Computed values

gaseous AsMe2, name: dimethylarsenic by binary-encounter-Bethe (BEB) theory on G0W0 levels//ωB97X-D3(BJ) (remark: not checked against measurements) -> electron kinetic energy at the ionisation cross-section peak (E$_{peak}$) 63 eV
gaseous SiH2I2, name: diiodosilane by binary-encounter-Bethe (BEB) theory on G0W0 levels//ωB97X-D3(BJ) (remark: not checked against measurements) -> electron kinetic energy at the ionisation cross-section peak (E$_{peak}$) 54 eV
gaseous CFClI2, name: chlorofluorodiiodomethane by binary-encounter-Bethe (BEB) theory on G0W0 levels//ωB97X-D3(BJ) (remark: not checked against measurements) -> electron kinetic energy at the ionisation cross-section peak (E$_{peak}$) 64 eV
gaseous Zn(O2CH)2, name: bis(formato)zinc by binary-encounter-Bethe (BEB) theory on G0W0 levels//ωB97X-D3(BJ) (remark: not checked against measurements) -> electron kinetic energy at the ionisation cross-section peak (E$_{peak}$) 106 eV
gaseous SeCl(OMe), name: chloro(methoxo)selenium by binary-encounter-Bethe (BEB) theory on G0W0 levels//ωB97X-D3(BJ) (remark: not checked against measurements) -> electron kinetic energy at the ionisation cross-section peak (E$_{peak}$) 72 eV
gaseous Al(NMe2)3, name: tris(dimethylamido)aluminium by binary-encounter-Bethe (BEB) theory on G0W0 levels//ωB97X-D3(BJ) (remark: not checked against measurements) -> electron kinetic energy at the ionisation cross-section peak (E$_{peak}$) 72 eV
gaseous GeCl3(NSi2H6), name: trichloro(disilylamino)germane by binary-encounter-Bethe (BEB) theory on G0W0 levels//ωB97X-D3(BJ) (remark: not checked against measurements) -> electron kinetic energy at the ionisation cross-section peak (E$_{peak}$) 67 eV
gaseous GeHI, name: iodogermylene by binary-encounter-Bethe (BEB) theory on G0W0 levels//ωB97X-D3(BJ) (remark: not checked against measurements) -> electron kinetic energy at the ionisation cross-section peak (E$_{peak}$) 50 eV
gaseous GaCl3(NCMe), name: (acetonitrile)trichlorogallium by binary-encounter-Bethe (BEB) theory on G0W0 levels//ωB97X-D3(BJ) (remark: not checked against measurements) -> electron kinetic energy at the ionisation cross-section peak (E$_{peak}$) 72 eV
gaseous AsH(tBu), name: (tert-butyl)hydridoarsenic by binary-encounter-Bethe (BEB) theory on G0W0 levels//ωB97X-D3(BJ) (remark: not checked against measurements) -> electron kinetic energy at the ionisation cross-section peak (E$_{peak}$) 66 eV
gaseous GaCl2(OH2), name: aquadichlorogallium by binary-encounter-Bethe (BEB) theory on G0W0 levels//ωB97X-D3(BJ) (remark: not checked against measurements) -> electron kinetic energy at the ionisation cross-section peak (E$_{peak}$) 72 eV
gaseous Mg(NEt2)(OH), name: (diethylamido)(hydroxo)magnesium by binary-encounter-Bethe (BEB) theory on G0W0 levels//ωB97X-D3(BJ) (remark: not checked against measurements) -> electron kinetic energy at the ionisation cross-section peak (E$_{peak}$) 72 eV
gaseous GaMe2(NCO), name: (isocyanato)dimethylgallium by binary-encounter-Bethe (BEB) theory on G0W0 levels//ωB97X-D3(BJ) (remark: not checked against measurements) -> electron kinetic energy at the ionisation cross-section peak (E$_{peak}$) 82 eV
gaseous SnMe2(NMe2), name: (dimethylamido)dimethyltin by binary-encounter-Bethe (BEB) theory on G0W0 levels//ωB97X-D3(BJ) (remark: not checked against measurements) -> electron kinetic energy at the ionisation cross-section peak (E$_{peak}$) 66 eV
gaseous NH2OH, name: hydroxylamine by binary-encounter-Bethe (BEB) theory on G0W0 levels//ωB97X-D3(BJ) (remark: not checked against measurements) -> electron kinetic energy at the ionisation cross-section peak (E$_{peak}$) 88 eV
gaseous AlH3(CO), name: carbonyltrihydridoaluminium by binary-encounter-Bethe (BEB) theory on G0W0 levels//ωB97X-D3(BJ) (remark: not checked against measurements) -> electron kinetic energy at the ionisation cross-section peak (E$_{peak}$) 66 eV